PET-MAD-S 1.6 (machine-learned potential) run on Nb3PbC [No. 63] finished: arithmetic mean of the Voigt and Reuss shear moduli = 71.36 GPa, isotropic Young's modulus in the Voigt–Reuss–Hill (VRH) scheme = 182.3 GPa, Poisson's ratio νH in the Hill approximation = 0.277, isotropic aggregate VP = 4.877 km/s, transverse elastic wave velocity in the polycrystal = 2.707 km/s, ΘD (elastic) = 349.2 K
PET-OMat-S (machine-learned potential) run on Ba2CoNiN2 [No. 47] finished: arithmetic mean of the Voigt and Reuss shear moduli = 36.42 GPa, isotropic Young's modulus in the Voigt–Reuss–Hill (VRH) scheme = 96.40 GPa, highest Γ-point phonon frequency of the simulation cell = 687.5 cm^-1, Poisson's ratio νH in the Hill approximation = 0.324, isotropic aggregate VP = 4.773 km/s, transverse elastic wave velocity in the polycrystal = 2.438 km/s
PET-OMAD-S (machine-learned potential) run on InAl2P2Bi [Imm2] finished: arithmetic mean of the Voigt and Reuss shear moduli = 24.49 GPa, isotropic Young's modulus in the Voigt–Reuss–Hill (VRH) scheme = 64.80 GPa, Poisson's ratio νH in the Hill approximation = 0.323, isotropic aggregate VP = 4.411 km/s, transverse elastic wave velocity in the polycrystal = 2.255 km/s, ΘD (elastic) = 256.3 K
EAM (force field) run on FeNi7 [No. 187] finished: arithmetic mean of the Voigt and Reuss shear moduli = 67.39 GPa, isotropic Young's modulus in the Voigt–Reuss–Hill (VRH) scheme = 176.0 GPa, single-crystal elastic constant C11 = 281.2 GPa, single-crystal elastic constant C12 = 138.4 GPa, single-crystal elastic constant C13 = 71.78 GPa, single-crystal elastic constant C33 = 248.2 GPa
r2SCAN meta-GGA run on YbZn2P2 [No. 164] finished: arithmetic mean of the Voigt and Reuss shear moduli = 49.31 GPa, isotropic Young's modulus in the Voigt–Reuss–Hill (VRH) scheme = 122.4 GPa, single-crystal elastic constant C11 = 156.2 GPa, single-crystal elastic constant C12 = 49.61 GPa, single-crystal elastic constant C13 = 41.87 GPa, single-crystal elastic constant C33 = 132.6 GPa
PET-MAD-S 1.6 (machine-learned potential) run on SrMgCu2As2 [No. 164] finished: arithmetic mean of the Voigt and Reuss shear moduli = 30.41 GPa, isotropic Young's modulus in the Voigt–Reuss–Hill (VRH) scheme = 77.97 GPa, single-crystal elastic constant C11 = 149.2 GPa, single-crystal elastic constant C12 = 44.94 GPa, single-crystal elastic constant C13 = 35.85 GPa, single-crystal elastic constant C33 = 60.62 GPa
MACE-MPA-0 (machine-learned potential) run on SrFe2O6 [No. 193] (remark: not the ground state) finished: arithmetic mean of the Voigt and Reuss shear moduli = 32.53 GPa, isotropic Young's modulus in the Voigt–Reuss–Hill (VRH) scheme = 85.24 GPa, single-crystal elastic constant C11 = 151.6 GPa, single-crystal elastic constant C12 = 77.73 GPa, single-crystal elastic constant C13 = 39.18 GPa, single-crystal elastic constant C33 = 93.40 GPa
PET-OMat-S (machine-learned potential) run on ordered Mg0.2Hg0.4Zn0.4Se [No. 20] finished: arithmetic mean of the Voigt and Reuss shear moduli = 18.73 GPa, isotropic Young's modulus in the Voigt–Reuss–Hill (VRH) scheme = 49.62 GPa, Poisson's ratio νH in the Hill approximation = 0.325, isotropic aggregate VP = 3.515 km/s, transverse elastic wave velocity in the polycrystal = 1.790 km/s, ΘD (elastic) = 199.0 K
PET-OMat-S (machine-learned potential) run on Mo2Re2FeCoGa2 [No. 115] finished: arithmetic mean of the Voigt and Reuss shear moduli = 64.48 GPa, isotropic Young's modulus in the Voigt–Reuss–Hill (VRH) scheme = 176.6 GPa, single-crystal elastic constant C11 = 326.0 GPa, single-crystal elastic constant C12 = 153.1 GPa, single-crystal elastic constant C13 = 197.2 GPa, single-crystal elastic constant C33 = 280.1 GPa
SevenNet-0 (machine-learned potential) run on Na2LaYS4 [No. 10] finished: arithmetic mean of the Voigt and Reuss shear moduli = 21.13 GPa, isotropic Young's modulus in the Voigt–Reuss–Hill (VRH) scheme = 54.35 GPa, Poisson's ratio νH in the Hill approximation = 0.286, isotropic aggregate VP = 4.548 km/s, transverse elastic wave velocity in the polycrystal = 2.489 km/s, ΘD (elastic) = 284.6 K
HSE06 hybrid DFT run on MnCN2 [No. 194] (remark: not the ground state) finished: arithmetic mean of the Voigt and Reuss shear moduli = 31.21 GPa, isotropic Young's modulus in the Voigt–Reuss–Hill (VRH) scheme = 84.98 GPa, single-crystal elastic constant C11 = 133.6 GPa, single-crystal elastic constant C12 = 55.33 GPa, single-crystal elastic constant C13 = 73.86 GPa, single-crystal elastic constant C33 = 329.4 GPa
PET-OMat-S+D3(BJ) (machine-learned potential) run on ordered Ba2AuSb0.5P0.5 [No. 10] finished: arithmetic mean of the Voigt and Reuss shear moduli = 12.83 GPa, isotropic Young's modulus in the Voigt–Reuss–Hill (VRH) scheme = 32.58 GPa, Poisson's ratio νH in the Hill approximation = 0.270, isotropic aggregate VP = 2.608 km/s, transverse elastic wave velocity in the polycrystal = 1.464 km/s, ΘD (elastic) = 144.3 K
PET-OMat-S (machine-learned potential) run on TiAg6Al6 [No. 71] finished: arithmetic mean of the Voigt and Reuss shear moduli = 36.52 GPa, isotropic Young's modulus in the Voigt–Reuss–Hill (VRH) scheme = 96.01 GPa, Poisson's ratio νH in the Hill approximation = 0.314, isotropic aggregate VP = 4.667 km/s, transverse elastic wave velocity in the polycrystal = 2.428 km/s, ΘD (elastic) = 310.6 K
PET-OMat-S (machine-learned potential) run on Mn6PdPt3Ni4 [P1] (remark: not the ground state) finished: arithmetic mean of the Voigt and Reuss shear moduli = 56.44 GPa, isotropic Young's modulus in the Voigt–Reuss–Hill (VRH) scheme = 147.9 GPa, Poisson's ratio νH in the Hill approximation = 0.310, isotropic aggregate VP = 4.336 km/s, transverse elastic wave velocity in the polycrystal = 2.274 km/s, ΘD (elastic) = 316.8 K
EAM (force field) run on Ta3W2Mo3 [No. 47] finished: arithmetic mean of the Voigt and Reuss shear moduli = 105.7 GPa, isotropic Young's modulus in the Voigt–Reuss–Hill (VRH) scheme = 277.3 GPa, Poisson's ratio νH in the Hill approximation = 0.311, isotropic aggregate VP = 5.055 km/s, transverse elastic wave velocity in the polycrystal = 2.645 km/s, ΘD (elastic) = 346.3 K
MACE-MPA-0 (machine-learned potential) run on La4SnSbTe2 [No. 10] finished: arithmetic mean of the Voigt and Reuss shear moduli = 25.35 GPa, isotropic Young's modulus in the Voigt–Reuss–Hill (VRH) scheme = 64.53 GPa, Poisson's ratio νH in the Hill approximation = 0.273, isotropic aggregate VP = 3.614 km/s, transverse elastic wave velocity in the polycrystal = 2.020 km/s, ΘD (elastic) = 204.4 K
MACE-MPA-0 (machine-learned potential) run on ordered Hf0.4Zr0.4Ti0.2S2 [No. 160] finished: arithmetic mean of the Voigt and Reuss shear moduli = 55.47 GPa, isotropic Young's modulus in the Voigt–Reuss–Hill (VRH) scheme = 138.1 GPa, single-crystal elastic constant C11 = 262.8 GPa, single-crystal elastic constant C12 = 54.25 GPa, single-crystal elastic constant C13 = 16.27 GPa, single-crystal elastic constant C33 = 151.7 GPa
PET-OMAD-S+D3(BJ) (machine-learned potential) run on ordered Zr0.6Hf0.4S1.4Se0.6 [No. 156] finished: arithmetic mean of the Voigt and Reuss shear moduli = 32.68 GPa, isotropic Young's modulus in the Voigt–Reuss–Hill (VRH) scheme = 79.51 GPa, single-crystal elastic constant C11 = 127.9 GPa, single-crystal elastic constant C12 = 25.49 GPa, single-crystal elastic constant C13 = 18.16 GPa, single-crystal elastic constant C33 = 64.65 GPa
PET-OMat-S (machine-learned potential) run on Fe4Co2PtNi3 [Amm2] finished: arithmetic mean of the Voigt and Reuss shear moduli = 76.09 GPa, isotropic Young's modulus in the Voigt–Reuss–Hill (VRH) scheme = 196.2 GPa, Poisson's ratio νH in the Hill approximation = 0.289, isotropic aggregate VP = 5.034 km/s, transverse elastic wave velocity in the polycrystal = 2.742 km/s, ΘD (elastic) = 401.2 K
r2SCAN meta-GGA run on FrKNaSb [P-3m1], on the lattice of FrRbNaSb finished: arithmetic mean of the Voigt and Reuss shear moduli = 6.09 GPa, isotropic Young's modulus in the Voigt–Reuss–Hill (VRH) scheme = 14.60 GPa, single-crystal elastic constant C11 = 24.11 GPa, single-crystal elastic constant C12 = 6.66 GPa, single-crystal elastic constant C13 = 5.31 GPa
PET-OMAD-S (machine-learned potential) run on Ag5Ga4 [No. 139] finished: arithmetic mean of the Voigt and Reuss shear moduli = 6.27 GPa, isotropic Young's modulus in the Voigt–Reuss–Hill (VRH) scheme = 18.37 GPa, Poisson's ratio νH in the Hill approximation = 0.465, isotropic aggregate VP = 3.224 km/s, transverse elastic wave velocity in the polycrystal = 0.828 km/s, ΘD (elastic) = 110.5 K
PET-OMat-S (machine-learned potential) run on Rb2PdS2 [Cmc21] finished: arithmetic mean of the Voigt and Reuss shear moduli = 11.19 GPa, isotropic Young's modulus in the Voigt–Reuss–Hill (VRH) scheme = 29.90 GPa, Poisson's ratio νH in the Hill approximation = 0.336, isotropic aggregate VP = 3.347 km/s, transverse elastic wave velocity in the polycrystal = 1.662 km/s, ΘD (elastic) = 182.9 K
PET-OMAD-S (machine-learned potential) run on In6AlAs5Sb2 [No. 160] finished: arithmetic mean of the Voigt and Reuss shear moduli = 23.39 GPa, isotropic Young's modulus in the Voigt–Reuss–Hill (VRH) scheme = 60.70 GPa, single-crystal elastic constant C11 = 84.36 GPa, single-crystal elastic constant C12 = 34.00 GPa, single-crystal elastic constant C13 = 29.29 GPa, single-crystal elastic constant C33 = 95.57 GPa
MACE-MPA-0 (machine-learned potential) run on Pd2AuAgSn4 [No. 164] finished: arithmetic mean of the Voigt and Reuss shear moduli = 18.47 GPa, isotropic Young's modulus in the Voigt–Reuss–Hill (VRH) scheme = 51.09 GPa, single-crystal elastic constant C11 = 90.20 GPa, single-crystal elastic constant C12 = 71.74 GPa, single-crystal elastic constant C13 = 49.78 GPa, single-crystal elastic constant C33 = 136.2 GPa